DFT results

compound; system; functional; remark; result
gallium arsenide; P at the Ga position, M_tot = 0 μ_B at q = +2, M_tot = 1 μ_B at q = +1; DD-r²SCAN; -; "(2+/+) thermodynamic transition level above the valence band edge 0.65 eV; (2+/+) thermodynamic transition level below the conduction band edge 0.70 eV"
film of HfO₂ on nitrided-SiO₂/Si(001); mean line of the regular O atoms inside the amorphous SiO2 on the channel's upper face in a stack; PBEsol ΔSCF on HSE06 geometries; one small model of the interface; O 1s binding energy relative to the Si valence band maximum, calibrated to one experimental peak 532.21 eV
bare Pt(111); reaction Ru(tmm)(CO)3 → Ru(tmm)(CO)2* + CO* (Ru(tmm)(CO)3 = tricarbonyl(trimethylenemethane)ruthenium), 1.07 nm² cell; r²SCAN+rVV10; its electronic state is in doubt; "dTS(Ru–C) of the bond cleaved in the reaction 2.70 angstrom; lower bound on ν_imag of the transition state 151 cm^-1"
gas-phase reaction ZrEtCl3 → ZrHCl3 + C2H4; -; r²SCAN-D4//PBE0-D3(BJ); "not checked against measurements; the saddle lies below the separated products"; enthalpy of activation, ΔH‡, at T = 298 K for one step 119.7 kJ/mol